* Te2Se in R3m: LDA ΔHf 0.0 eV atom⁻¹